r2SCAN run on Ba2MgAl7 (space group P-4m2) finished: ε_2^inter(0.5 eV) = 41, ε_2^inter(0.75 eV) = 37, ε_2^inter(1 eV) = 27, ε_2^inter(1.25 eV) = 20, ε_2^inter(1.5 eV) = 22, ε_2^inter(2 eV) = 31
r2SCAN run on BaCaGa4O8 (space group Imm2) finished: m_e* along c = 0.35 m_e, electron effective mass along [010] = 0.37 m_e, conduction-band effective mass along a = 0.42 m_e